Simulation summary

* rhombohedral ordered Mg₀.₅Zn₀.₅O (R-3m), biaxially strained by -1.5% in the (0001) plane: PET-OMat-S (machine-learned potential) (remark: without LO-TO splitting) maximum zone-center phonon frequency (no LO-TO splitting) 537 cm-1